First-principles data

MgCdSSe in R3m, #160; DFT-PBEsol; mass per unit volume: 4.058 g/cm^3; average nearest-neighbor distance: 2.520 Å; unit-cell parameter a: 4.154 Å; lattice parameter c: 20.36 Å; average distance from the Mg site to its 4 nearest neighbors: 2.511 Å
GaSbSe2Te in R3m; PBE+D3(BJ); mass per unit volume: 6.243 g/cm^3; average nearest-neighbor distance: 2.736 Å; unit-cell parameter a: 3.972 Å; lattice parameter c: 27.87 Å; average distance from the Ga site to its 6 nearest neighbors: 2.768 Å
Sn5Si3C2 in Cm, #8; DFT (r2SCAN); mass per unit volume: 5.598 g/cm^3; average nearest-neighbor distance: 2.226 Å; unit-cell parameter a: 23.85 Å; lattice constant b: 3.259 Å; lattice parameter c: 5.494 Å; cell angle beta (conventional cell): 102.8 deg
TiMoSi2 in R-3m, #166; DFT-PBEsol; mass per unit volume: 5.334 g/cm^3; average nearest-neighbor distance: 2.494 Å; unit-cell parameter a: 3.465 Å; lattice parameter c: 17.96 Å; average distance from the Mo site to its 6 nearest neighbors: 2.489 Å
SrBaZr2O6 in Fm-3m; DFT-PBE; mass per unit volume: 5.632 g/cm^3; average nearest-neighbor distance: 2.275 Å; unit-cell parameter a: 8.404 Å; average distance from the Zr site to its 6 nearest neighbors: 2.101 Å
AlInO3 in P6_3/mmc, #194; DFT (LDA); mass per unit volume: 5.908 g/cm^3; average nearest-neighbor distance: 1.925 Å; unit-cell parameter a: 3.230 Å; lattice parameter c: 11.81 Å; average distance from the Al site to its 5 nearest neighbors: 1.867 Å
SnSiS2F2 in Pmn2_1, #31; rev-vdW-DF2; mass per unit volume: 3.364 g/cm^3; average nearest-neighbor distance: 2.007 Å; unit-cell parameter a: 4.640 Å; lattice constant b: 9.600 Å; lattice parameter c: 5.517 Å; average distance from the Sn site to its 7 nearest neighbors: 2.955 Å
RbCd2AsTe in I-4m2; DFT-PBE; mass per unit volume: 4.415 g/cm^3; average nearest-neighbor distance: 2.892 Å; unit-cell parameter a: 4.920 Å; lattice parameter c: 15.94 Å; average distance from the Te site to its 2 nearest neighbors: 2.825 Å
MoHfS4 in P-6m2, #187; PBE+D3(BJ); mass per unit volume: 5.791 g/cm^3; average nearest-neighbor distance: 2.478 Å; unit-cell parameter a: 3.329 Å; lattice parameter c: 12.03 Å; average distance from the Hf site to its 6 nearest neighbors: 2.513 Å
WV2C3 in I4/mmm, #139; DFT-PBE; mass per unit volume: 9.257 g/cm^3; average nearest-neighbor distance: 2.061 Å; unit-cell parameter a: 3.016 Å; lattice parameter c: 12.69 Å; average distance from the V site to its 6 nearest neighbors: 2.123 Å
Ca2SnS4 in Ama2; DFT-PBE; mass per unit volume: 3.099 g/cm^3; average nearest-neighbor distance: 2.532 Å; unit-cell parameter a: 9.796 Å; lattice constant b: 10.20 Å; lattice parameter c: 7.016 Å; d_avg (Ca site to first-shell neighbours): 2.915 Å; vs lab value: Ca2SnS4 (orthorhombic, Pnma): density 2.9256 g/cm³ (calculated from X-ray cell)
In3As2Sb in P3m1, #156; DFT-PBEsol; mass per unit volume: 5.629 g/cm^3; average nearest-neighbor distance: 2.663 Å; unit-cell parameter a: 4.407 Å; lattice parameter c: 10.81 Å; average distance from the In site to its 4 nearest neighbors: 2.701 Å
CdCuS2 in C2/m, #12; DFT-PBEsol; mass per unit volume: 5.385 g/cm^3; average nearest-neighbor distance: 2.365 Å; unit-cell parameter a: 7.212 Å; lattice constant b: 3.448 Å; lattice parameter c: 6.315 Å; cell angle beta (conventional cell): 109.5 deg
ZnPb2Se3 in P3m1, #156; DFT-PBEsol; mass per unit volume: 6.330 g/cm^3; average nearest-neighbor distance: 2.655 Å; unit-cell parameter a: 4.087 Å; lattice parameter c: 25.99 Å; average distance from the Pb site to its 4 nearest neighbors: 2.953 Å
Ge2ScGaS5 in P3m1, #156; rev-vdW-DF2; mass per unit volume: 3.894 g/cm^3; average nearest-neighbor distance: 2.553 Å; unit-cell parameter a: 3.711 Å; lattice parameter c: 15.03 Å; d_avg (S site to first-shell neighbours): 2.611 Å
BiBaS2F in P4/nmm, #129; PBE+D3(BJ); mass per unit volume: 5.840 g/cm^3; average nearest-neighbor distance: 2.631 Å; unit-cell parameter a: 4.134 Å; lattice parameter c: 14.29 Å; average distance from the Ba site to its 4 nearest neighbors: 2.623 Å